DFT results

| Crystal | Space group | System | Theory | Remark | log10 of the vacancy concentration per host atom required to trap 50% of the F at 100 °C | log10 of the vacancy concentration per host atom required to trap 50% of the F at 400 °C | log10 of the vacancy concentration per host atom required to trap 50% of the F at 800 °C |
|---|---|---|---|---|---|---|---|
| orthorhombic MoN | Pnma, #62 | fluorine trapped by the molybdenum vacancy | r²SCAN | not checked against measurements | -27.9 | -15.7 | -10.1 |